* Si: silicon with 1 B and 1 H added, and 3 Si removed, structure 939a76: PBEsol energy from the start -1.61 eV